Computed values

rutile TiO2 with 2 W for Ti and 1 Ti vacancy in 16 formula units, lowest arrangement found, stress-free, space group Fmm2, the ideal rutile cell's axes a ≤ b by DFT (PBEsol) (remark: not checked against measurements; functionals disagree on whether it's polar; the cell is polar, so this may be a frozen ferroelectric's response; undoped rutile TiO2 comes out much too soft; includes local shifts around the defects) => ionic polarization calculated from formal charges 4.4 μC/cm2